Computed values

Formula, Space group, System, Theory, Magnetic moment per atom [μB per atom]
PtNi (11-20) surface, "R-3m, No. 166", 6.8 Å film, DFT-PBE, 0.57
GeCrTe3, -, 2D sheet, DFT-PBEsol, 0.60
Y3HoN4, Pm-3m, -, HSEsol, 0.50
AlMnO2Cl2, "Pmm2, No. 25", -, DFT-HSE06, 0.67